Computed values

Task: estimate the harmonic transition-state theory on optB88-vdW//rev-vdW-DF2 result for CH3CH(CH3)NH(a) → CH3CH(CH3)N(a) + H(a) on NiAl(110)-Al/Ni (remark: the same calculation in rev-vdW-DF2 missed its lab check on barriers).
Answer: log10 of the forward rate constant in s⁻¹ (200 °C) 5.3, log10 of the forward rate constant in s⁻¹ (300 °C) 6.7, log10 of the forward rate constant in s⁻¹ (400 °C) 7.7 and log10 of the backward rate constant in s⁻¹ (300 °C, per site at unit coverages) 3.6